Calculated properties

formula; symmetry; case; theory; remark; result
TaTiAlMo5; I4mm, #107; -; PET-OMat-S (machine-learned potential); without LO-TO splitting; maximum zone-center phonon frequency (no LO-TO splitting) 305 cm⁻¹
NpAl3; Pm-3m, #221; +3% uniaxial strain parallel to [110]; SCAN+rVV10; not the ground state; mean atomic volume 19 Å3/atom